DFT results

reaction O2* → 2 O* on Ru(10-15) precovered with 0.6 cymene per nm², 1.69 nm² cell, cymene: p-cymene / harmonic transition-state theory on RPBE//rev-vdW-DF2 (remark: the search may have missed a lower arrangement of the layer; any barrier to entering the layer is left out) / decadic logarithm of the reactive sticking coefficient at 300 °C in the absence of blocking by the layer: 0.0
clean m-HfO2(-111), Si atom (bonded to 3 Cl and Si) of intact adsorbed Si2Cl6, coverage = 0.76/nm2 / r²SCAN ΔSCF on r²SCAN+rVV10 geometries (remark: not checked against measurements; at best metastable, as a reacted form is lower) / Si 2p3/2 core-level shift (CLS) from the line of Si with bonds to 3 Cl and to Si in gas-phase Si2Cl6: -1.57 eV / initial-state Si 2p3/2 CLS vs. Si with 3 Cl and one Si as nearest neighbors in Si2Cl6 vapor: -0.38 eV / final-state contribution to the Si 2p3/2 core-level shift relative to Si bonded to 3 Cl and Si in gas-phase Si2Cl6: -1.19 eV
WF6 adsorbate on a bare α-Al2O3(1-102) slab, undissociated, 0.82 molecules/nm² / RPBE-D3//r²SCAN+rVV10 (remark: not checked against measurements; partly dissociated, with a bond stretched by over 18%; a bond of the surface opens) / adsorption energy (negative if bound): -2.36 eV
gas-phase dissociative electron attachment e⁻ + Si(OMe)3(dmae) → Si(OMe)3 + dmae⁻, dmae: 2-dimethylaminoethoxo / B2GP-PLYP-D3(BJ)//ωB97X-D3(BJ) (remark: not checked against measurements) / reaction threshold energy from thermochemistry at 0 K: 3.58 eV
α-cristobalite SiO2(101) surface with 4.9 single silanol groups per nm², band of the symmetric C-H stretch of CH2 bonded to C and Zn (one mode per cell) at the reacting site after the step Hf-O-H* + ZnEt2 → Hf-O-ZnEt* + C2H6 (earlier: HfCl4 binds at O-H and loses Cl as HCl, then H2O replaces the grafted group's Cl with OH, releasing HCl (three times)), 1.6 nm² supercell / rev-vdW-DF2 (remark: the product may have lower forms) / mean bond length ⟨r⟩ of the stretching bonds: 1.103 Å
aluminum nitride (AlN), cobalt atom occupying an aluminum lattice site, charge 0, spin 2, about Cs symmetry, nucleus: Al with 4 N at 1.88 to 1.90 Å, 3.13 Å from the atom with the most spin, mean of 2 alike / DD-PBE0 on HSE06 geometries / aluminum-27 nuclear quadrupole coupling eQV_zz/h: 1.57 MHz / Voronoi spin population of the atom: 0.007 electrons
the transition state of the gas-phase ligand exchange Cu(P(CH3)3)(acac) + Al(CH3)3 → Cu(P(CH3)3)(CH3) + Al(acac)(CH3)2, singlet path; acac: acetylacetonate / ωB97X-D3(BJ) / Cu···O separation in the bond undergoing cleavage: 2.86 Å / MBO of the breaking Cu–O bond: 0.00 / Al···C separation in the bond undergoing cleavage: 2.37 Å / MBO of the breaking Al–C bond: 0.39 / Cu-C distance (forming bond): 1.95 Å / Mayer bond order of the forming Cu-C bond: 0.90
clean (0001) surface of titanium, O atom (in C5H7O; bonded to C, and to 3 Ti of the surface) of reacted acetylacetone (enol) (split into C5H7O (on Ti), O (on Ti) and H (on Ti)), coverage = 0.84/nm2 / PBEsol ΔSCF on r²SCAN+rVV10 geometries (remark: not checked against measurements; other products may be lower) / core-level O 1s binding-energy shift (relative to O bonded to C in gaseous Hacac, after adding the adsorbate-free surface's work function): -1.02 eV
4H-silicon carbide, silver interstitial, 4H polytype, charge +1, atom: C with 4 Si at 1.82 to 2.07 Å and 1 Ag at 2.11 Å, 2.1 Å from the defect / PBEsol ΔSCF on r²SCAN geometries (remark: such values missed their lab check) / C 1s binding energy shift with respect to the corresponding site in the pristine bulk: 0.68 eV / C 1s binding energy minus its site-averaged value in the defect-free lattice: 0.65 eV
amorphous InGaZnO4 with 6.9 OH groups/nm², C atom (bonded to 2 H, N and C; C-N 1.45 Å, C-C 1.53 Å; one of 2 alike) of intact adsorbed SiH2(NEt2)2, coverage = 0.43/nm2 / r²SCAN+rVV10 (remark: one small patch, and a learned potential made the glass; the surface is metastable, as it has a lower form; at best metastable, as a reacted form is lower; a bond of the surface opens) / C-H bond length (min): 1.09 Å / d_max(C–H): 1.10 Å / vertical position with respect to the top non-H surface atom prior to adsorption: 3.2 Å
zinc blende ZnS with Mg on 16.7% of the cation sites, stress-free, one quasi-random Zn40Mg8S48 cell / PBEsol (remark: not checked against measurements) / energy relative to the wurtzite-type (B4) structure: -2.2 meV per formula unit
the reaction NH* → H* + N* on Ir(211) precovered with 9.1 NH per nm², 1.09 nm² cell / optB88-vdW//rev-vdW-DF2 (remark: the same calculation in rev-vdW-DF2 missed its lab check on clean surfaces' barriers; the barrier may be too high, as the path starts above the reactants' lowest state; the layer rearranges into a higher form than its reference, and a lower one may exist) / reaction barrier measured from the adsorbed reactant: 1.21 eV / ETS(covered) − ETS(clean), both relative to the gas phase: 1.19 eV
Ga-Zn-O in the amorphous phase (Ga:Zn at. ratio 1:2), O atom (bonded to 2 Ga and 2 Zn at 1.84 to 2.11 Å), non-defective cell, melt-quench realization 5 / r²SCAN (remark: such values missed their lab check; a learned potential made the glass) / C_Q(¹⁷O): 1.99 MHz / asymmetry ηQ of the quadrupole coupling tensor: 0.83
surface-hydroxylated m-ZrO2(-111) (4.5 OH_br/nm²), C atom (bonded to 3 H and In, and to Zr of the surface) of intact adsorbed InMe3, coverage = 0.75/nm2 / r²SCAN+rVV10 (remark: a bond of the surface opens) / C-H bond length (min): 1.09 Å / d_max(C–H): 1.10 Å / C–In bond length: 2.26 Å / C(adsorbate)-Zr(surface) bond distance: 2.79 Å / vertical position with respect to the top non-H surface atom prior to adsorption: 1.5 Å
rutile-type TiO2 with 2 substitutional Al on the Ti sublattice and 1 vacancy on the O sublattice per 8-formula-unit cell, coherent epitaxial (110) film on MoO2, most stable of the arrangements tested, P1 structure / PBEsol (remark: not checked against measurements; the film keeps a shear from its dopants' order) / in-plane strain imposed via the basal lattice parameter (positive = tensile): 6.54 % / in-plane strain imposed via lattice parameter c (positive = tensile): -5.91 %
In-Ga-O in the amorphous phase (In:Ga at. ratio 2:1), O atom (bonded to 3 In and 1 Ga at 1.85 to 2.36 Å) (the higher in coupling of 2 such), non-defective cell, melt-quench realization 3 / r²SCAN (remark: such values missed their lab check; a learned potential made the glass; the sign means little, as η is near 1) / C_Q(¹⁷O): 1.66 MHz / asymmetry ηQ of the quadrupole coupling tensor: 0.90